Simulation summary

We ran PBEsol on ZrTi3B2 in P1 (P1 order with 46% unlike pairs) and found that its density of states within about 0.4 eV of the Fermi level is 0.805 states/eV per atom, its highest zone-centre vibration of the computed cell is 749.7 cm⁻¹ and its energy relative to the Cm order is -2.322 meV/atom.
When CrPt2 in Cmcm is calculated with PBEsol, the volume is 14.1 Å³/atom.
We ran PBEsol on K2Ga2As3 in P21/c (+0.75% uniaxial strain along [100]) and found that its hole mass (harmonic mean over directions) is 0.365 m_e, its energy relative to the unstrained cell is 0.285 meV/atom and its uniaxial stress, positive in tension is 0.476 GPa.
We ran mBEEF on InAg₂AsS₄ in Ama2 (remark: doubtful: the cells may differ in a second way, such as a distortion that only some of them made, so their differences needn't come from the stated change) and found that its calculated band gap is 1.76 eV.